When thermal ALD of rhodium on Rh(211) with [RhCl(CO)₂]2 as the precursor, followed by O₂ and then H₂ (doses: 10 Pa for 2 s then 100 Pa for 10 s then 100 Pa for 10 s, with 5 s purges) is calculated with a mean-field microkinetic model on RPBE//rev-vdW-DF2 (worse than guessing on published processes) (remark: this model missed its lab check; every site acts as a step edge in the model; the model has no sink for the precursor's carbon, so any that stays limits growth; self-limited growth), the net Rh growth per cycle (100 °C) is 6.0 atoms/nm².